DFT-PBEsol gives Ti2RhGa in Pmmm a theoretical bandgap of 0.00 eV.